Within transition-state theory on HSE06-D3(BJ)//r2SCAN+rVV10, the reaction O-Si(SiCl3)Cl2* + H2O → O-Si(SiCl3)Cl(OH)* + HCl (co-reactant's ligand exchange; following O-H* + Si2Cl6 → O-Si(SiCl3)Cl2* + HCl; the grafted Si is bonded to one O of the surface; SiCl3 = trichlorosilyl) on OH-covered a-SiO2 with 4.1 OH nm⁻² (1.45 nm² cell) (remark: r2SCAN+rVV10 missed its lab check on barriers; a higher saddle may lie on the way; one patch of a glass that a learned potential made) is found to have a log10 of the rate constant of crossing the barrier in s⁻¹ (from the adsorbed state, 300 °C) of 6.3 and a log10 of the rate constant of crossing the barrier in s⁻¹ (from the adsorbed state, 400 °C) of 7.0.

Within transition-state theory on rev-vdW-DF2//r2SCAN+rVV10, the reaction PH2* → PH* + H* (decomposition of an adsorbed fragment; the group's H moves to a surface Si atom that is two bonds from its site, and its P atom bonds to a surface Si atom that is bonded to its site) at the two atoms of one dimer (Si-PH2 and Si-H) on otherwise clean Si(001)-2×1, with one Ge atom just under the site (2.36 nm² cell) (remark: r2SCAN+rVV10 missed its lab check on barriers; a bare dimer is flat rather than buckled in some state) is found to have a log10 of the rate constant of crossing the barrier in s⁻¹ (400 °C) of 6.2, a log10 of the rate constant of crossing the barrier in s⁻¹ (600 °C) of 7.6, a log10 of the rate constant of crossing the barrier in s⁻¹ (800 °C) of 8.6 and a log10 of the rate constant of crossing the barrier in s⁻¹ (1000 °C) of 9.2.

Within transition-state theory on HSE06-D3(BJ)//r2SCAN+rVV10, the reaction H* + Cl* → HCl(g) (recombinative desorption) at the two atoms of one dimer (Ge-H and Sn-Cl) on otherwise clean Ge(001)-(2×1) surface (2.56 nm² cell) (remark: r2SCAN+rVV10 missed its lab check on barriers; the products lie above the transition state; the reference surface relaxed to a lower form) is found to have a log10 of the rate constant of crossing the barrier in s⁻¹ (300 °C) of -0.6, a log10 of the rate constant of crossing the barrier in s⁻¹ (400 °C) of 1.5 and a log10 of the rate constant of crossing the barrier in s⁻¹ (500 °C) of 3.0.

The reaction GeCl2(g) + Cl* → GeCl3* (insertion in a surface bond) at a surface Si atom on Si(111):Cl (1.15 nm² cell) was studied in transition-state theory on rev-vdW-DF2//r2SCAN+rVV10 (remark: not checked against measurements), where its log10 of the rate constant of crossing the barrier in s⁻¹ (from the adsorbed state, 800 °C) equals 4.4.

Within transition-state theory on HSE06-D3(BJ)//r2SCAN+rVV10, the reaction N-H* + Mo(NtBu)2(NMe2)2 → N-Mo(NtBu)2(NMe2)* + HNMe2 (first ligand exchange) on β-Si3N4(0001) with 6.0 surface NH2 and 6.0 surface NH species per square nanometre (1.50 nm² cell) (remark: r2SCAN+rVV10 missed its lab check on barriers) is found to have a log10 of the rate constant of crossing the barrier in s⁻¹ (from the adsorbed state, 100 °C) of 1.5, a log10 of the rate constant of crossing the barrier in s⁻¹ (from the adsorbed state, 200 °C) of 3.7, a log10 of the rate constant of crossing the barrier in s⁻¹ (from the adsorbed state, 300 °C) of 5.2 and a log10 of the rate constant of crossing the barrier in s⁻¹ (from the adsorbed state, 400 °C) of 6.2.

Within transition-state theory on ωB97M-V//r2SCAN+rVV10, the reaction F* + H* → HF(g) (recombinative desorption) at an atom of a step's edge and a top atom bonded to it (C-F and Si-H) on bilayer-stepped 4H-SiC(0001), otherwise H-saturated (2.62 nm² cell) (remark: r2SCAN+rVV10 missed its lab check on barriers) is found to have a log10 of the rate constant of crossing the barrier in s⁻¹ (1100 °C) of 1.1, a log10 of the rate constant of crossing the barrier in s⁻¹ (1350 °C) of 3.1 and a log10 of the rate constant of crossing the barrier in s⁻¹ (1600 °C) of 4.6.

The reaction F* + BF2* → BF3 (ligand's removal by a reducing agent's fragment; following BF3 → BF2* + F*; the grafted B is bonded to two Rh of the surface) on bare Rh(111) (0.99 nm² cell) was studied in transition-state theory on r2SCAN+rVV10 (remark: not checked against measurements; r2SCAN+rVV10's magnetism here may be an artefact), where its log10 of the rate constant of crossing the barrier in s⁻¹ (100 °C) equals 10.4, its log10 of the rate constant of crossing the barrier in s⁻¹ (200 °C) equals 10.9, its log10 of the rate constant of crossing the barrier in s⁻¹ (300 °C) equals 11.1 and its log10 of the rate constant of crossing the barrier in s⁻¹ (400 °C) equals 11.3.

The etch step *MoO2 + *F → MoO2F(g) (the Mo is an adatom, and takes F from the terrace) on Mo(110) whose terrace holds 0.9 F atoms per nm² (1.12 nm² cell) was studied in transition-state theory on r2SCAN+rVV10 (remark: not checked against measurements; the products lie above the transition state), where its log10 of the rate constant of crossing the barrier in s⁻¹ (25 °C) equals 2.8, its log10 of the rate constant of crossing the barrier in s⁻¹ (250 °C) equals 7.1 and its log10 of the rate constant of crossing the barrier in s⁻¹ (600 °C) equals 9.4.

The reaction Zn (adatom) + In (top layer) → Zn (top layer) + In (adatom) (an adatom's exchange into the top layer) on clean InN(10-10) surface (1.61 nm² cell) was studied in transition-state theory on rev-vdW-DF2//r2SCAN+rVV10 (remark: not checked against measurements), where its log10 of the rate constant of crossing the barrier in s⁻¹ (400 °C) equals 6.2, its log10 of the rate constant of crossing the barrier in s⁻¹ (550 °C) equals 7.4 and its log10 of the rate constant of crossing the barrier in s⁻¹ (700 °C) equals 8.3.

The reaction H* + H* → H2(g) (recombinative desorption) at the two atoms of one dimer (Ga-H and P-H) on otherwise clean GaP(001)-2×4 with mixed dimers (2.36 nm² cell) was studied in transition-state theory on rev-vdW-DF2//r2SCAN+rVV10 (remark: r2SCAN+rVV10 missed its lab check on barriers; a higher saddle may lie on the way; the surface rearranged as it relaxed), where its log10 of the rate constant of crossing the barrier in s⁻¹ (400 °C) equals 3.8, its log10 of the rate constant of crossing the barrier in s⁻¹ (550 °C) equals 5.5 and its log10 of the rate constant of crossing the barrier in s⁻¹ (700 °C) equals 6.7.

Within transition-state theory on RPBE//r2SCAN+rVV10, the etch step *RuO + *F → RuOF(g) (the Ru is an adatom, and takes F from the terrace) on Ru(0001) with 4.0 F per nm² on its terrace (1.01 nm² cell) (remark: not checked against measurements; a higher saddle may lie on the way; a structure isn't fully relaxed; its electronic state is in doubt; the products lie above the transition state) is found to have a log10 of the rate constant of crossing the barrier in s⁻¹ (25 °C) of 3.0, a log10 of the rate constant of crossing the barrier in s⁻¹ (250 °C) of 7.3 and a log10 of the rate constant of crossing the barrier in s⁻¹ (600 °C) of 9.7.

The etch step *AlF2 + *O + HF(g) + HF(g) → *AlF2-F + *O-H + HF(g) (HF splitting its H-F bond over AlF2 and O, with a second HF as the proton's relay) on amorphous Al2O3 with an areal fluorine density of 7.2 atoms/nm² (at a site with one Al that starts bonded to F at 1.65, F at 1.72, O at 1.79 and O at 1.82 Å, 1.11 nm² cell) was studied in transition-state theory on HSE06-D3(BJ)//r2SCAN+rVV10 (remark: not checked against measurements; a higher saddle may lie on the way; a lower path may exist; one patch of a glass that a learned potential made; one site of one small amorphous model; the barrier may be largely the molecule's release from another site; the products lie above the transition state; the surface is metastable, as it has a lower form), where its log10 of the rate constant of crossing the barrier in s⁻¹ (from the adsorbed state, 25 °C) equals -5.2, its log10 of the rate constant of crossing the barrier in s⁻¹ (from the adsorbed state, 250 °C) equals 2.8 and its log10 of the rate constant of crossing the barrier in s⁻¹ (from the adsorbed state, 600 °C) equals 7.1.

Within transition-state theory on HSE06-D3(BJ)//r2SCAN+rVV10, the etch step *OH + *OH → *O + H2O(g) (H2O forming from OH and a neighbouring OH; once the site has reacted with 2 HBr) on bare amorphous HfO2 (1.19 nm² cell) (remark: not checked against measurements; one patch of a glass that a learned potential made; the initial surface may have a lower form; the products lie above the transition state) is found to have a log10 of the rate constant of crossing the barrier in s⁻¹ (25 °C) of -7.6, a log10 of the rate constant of crossing the barrier in s⁻¹ (250 °C) of 1.2 and a log10 of the rate constant of crossing the barrier in s⁻¹ (600 °C) of 5.9.

Within transition-state theory on r2SCAN+rVV10, the ligand transfer F* + AlCl(CH3)2 → Cl* + AlF(CH3)2, which hands Cl to a top Zn atom (originally bonded to 5 F) on ZnF2(110) surface (1.65 nm² cell) (remark: this method missed its lab check on barriers; a higher saddle may lie on the way; a lower path may exist; the products lie above the transition state) is found to have a log10 of the rate constant of crossing the barrier in s⁻¹ (from the adsorbed state, 150 °C) of 7.8, a log10 of the rate constant of crossing the barrier in s⁻¹ (from the adsorbed state, 250 °C) of 8.6 and a log10 of the rate constant of crossing the barrier in s⁻¹ (from the adsorbed state, 350 °C) of 9.2.

The reaction H* + H* → H2(g) (recombinative desorption) at two neighbouring top atoms (In-H and Ga-H) on GaN(0001):H (H on three top atoms in four, 1.05 nm² cell) was studied in transition-state theory on RPBE//r2SCAN+rVV10 (remark: r2SCAN+rVV10 missed its lab check on barriers; the products lie above the transition state), where its log10 of the rate constant of crossing the barrier in s⁻¹ (700 °C) equals 6.5, its log10 of the rate constant of crossing the barrier in s⁻¹ (900 °C) equals 7.6 and its log10 of the rate constant of crossing the barrier in s⁻¹ (1100 °C) equals 8.4.